DFT results

formula; system; method; isotropic ¹³C hyperfine coupling a [MHz]; axial ¹³C hyperfine coupling b (A∥ = a + 2b) [MHz]; net spin on the atom (in its Voronoi cell) [electrons]; net s spin on the atom (in its PAW sphere) [electrons]; net p spin on the atom (in its PAW sphere) [electrons]
diamond (carbon); Ge substitutional paired with a C interstitial, charge +1, spin 1/2, about C1 symmetry, nucleus: C with 4 C at 1.52 to 1.56 Å, 2.28 Å from the atom with the most spin; DFT-HSE06; 25.6; 2.93; 0.022; 0.004; 0.012
3C-carborundum; Ag on the Si site, 3C polytype, charge -1, spin 1, about C3v symmetry, nucleus: C with 4 Si at 1.87 to 1.90 Å, 2.92 Å from the atom with the most spin, mean of 6 alike; DFT-HSE06; 8.19; 1.88; 0.034; 0.003; 0.019